{"compound": "ZnAlVO₄", "space_group": "Imma, orthorhombic", "method": "r2SCAN+U", "specific heat capacity at constant volume c_V (T = 298 K) [kJ/(kg K)]": 0.604}
{"compound": "K2NiF4-type barium orthostannate", "method": "r2SCAN meta-GGA", "specific heat capacity at constant volume c_V (T = 298 K) [kJ/(kg K)]": 0.324}
{"compound": "Mg₂SeS", "space_group": "P4̄m2, tetragonal", "method": "r2SCAN meta-GGA", "specific heat capacity at constant volume c_V (T = 298 K) [kJ/(kg K)]": 0.561}
{"compound": "Cu4(NH3)(CN2)2", "space_group": "P63mc", "method": "r2SCAN meta-GGA", "specific heat capacity at constant volume c_V (T = 298 K) [kJ/(kg K)]": 0.620}
{"compound": "barium manganese tantalate", "space_group": "P3̄m1, trigonal", "method": "r2SCAN+U", "specific heat capacity at constant volume c_V (T = 298 K) [kJ/(kg K)]": 0.316}
{"compound": "Ba₄TeS₃", "space_group": "Cmmm, orthorhombic", "method": "r2SCAN+rVV10", "specific heat capacity at constant volume c_V (T = 298 K) [kJ/(kg K)]": 0.250}
{"compound": "magnesium sulfide", "space_group": "R3m, rhombohedral", "method": "r2SCAN meta-GGA", "specific heat capacity at constant volume c_V (T = 298 K) [kJ/(kg K)]": 0.774}
{"compound": "Na₂Mg(SeO₄)₂·2H₂O", "space_group": "P1̄, triclinic", "method": "r2SCAN meta-GGA", "specific heat capacity at constant volume c_V (T = 298 K) [kJ/(kg K)]": 0.775}
{"compound": "Sn₂GeSi", "space_group": "I4̄2d, tetragonal", "method": "r2SCAN meta-GGA", "specific heat capacity at constant volume c_V (T = 298 K) [kJ/(kg K)]": 0.272}
{"compound": "ScPoBr", "space_group": "Pmmn, orthorhombic", "method": "r2SCAN+rVV10", "specific heat capacity at constant volume c_V (T = 298 K) [kJ/(kg K)]": 0.216}
{"compound": "CaSc2O4", "space_group": "Fd-3m", "method": "r2SCAN meta-GGA", "specific heat capacity at constant volume c_V (T = 298 K) [kJ/(kg K)]": 0.700}
{"compound": "Cr(SeO₃)F", "space_group": "P1̄, triclinic", "method": "r2SCAN+U", "specific heat capacity at constant volume c_V (T = 298 K) [kJ/(kg K)]": 0.568}
{"compound": "PbFeGe₃O₇(OH)₂·H₂O", "space_group": "P2₁/m, monoclinic", "method": "r2SCAN+U", "specific heat capacity at constant volume c_V (T = 298 K) [kJ/(kg K)]": 0.475}
{"compound": "YAg₃Te₃", "space_group": "R3̄, rhombohedral", "method": "r2SCAN+rVV10", "specific heat capacity at constant volume c_V (T = 298 K) [kJ/(kg K)]": 0.215}
{"compound": "AlCr5S8", "space_group": "F-43m", "method": "r2SCAN meta-GGA", "specific heat capacity at constant volume c_V (T = 298 K) [kJ/(kg K)]": 0.561}
{"compound": "K₄MnMo₄O₁₅", "space_group": "P3̄, trigonal", "method": "r2SCAN+U", "specific heat capacity at constant volume c_V (T = 298 K) [kJ/(kg K)]": 0.555}
{"compound": "CaMg₆ZnO₈", "space_group": "P4/mmm, tetragonal", "method": "r2SCAN meta-GGA", "specific heat capacity at constant volume c_V (T = 298 K) [kJ/(kg K)]": 0.819}
{"compound": "zinc-blende AlAs", "space_group": "F-43m", "method": "r2SCAN meta-GGA", "specific heat capacity at constant volume c_V (T = 298 K) [kJ/(kg K)]": 0.430}
{"compound": "Dy₃CoGaSe₇", "space_group": "P6₃, hexagonal", "method": "r2SCAN meta-GGA", "specific heat capacity at constant volume c_V (T = 298 K) [kJ/(kg K)]": 0.246}
{"compound": "GaCr3HfSe8", "space_group": "R3m", "method": "r2SCAN meta-GGA", "specific heat capacity at constant volume c_V (T = 298 K) [kJ/(kg K)]": 0.294}
{"compound": "defect chalcopyrite cadmium thiogallate", "method": "r2SCAN meta-GGA", "specific heat capacity at constant volume c_V (T = 298 K) [kJ/(kg K)]": 0.412}
{"compound": "AuInS", "space_group": "P2₁/c, monoclinic", "method": "r2SCAN meta-GGA", "specific heat capacity at constant volume c_V (T = 298 K) [kJ/(kg K)]": 0.205}
{"compound": "SrCo₄O₈", "space_group": "C2/m, monoclinic", "method": "r2SCAN+U", "specific heat capacity at constant volume c_V (T = 298 K) [kJ/(kg K)]": 0.498}
{"compound": "K2AlF5", "space_group": "P4/mmm", "method": "r2SCAN meta-GGA", "specific heat capacity at constant volume c_V (T = 298 K) [kJ/(kg K)]": 0.832}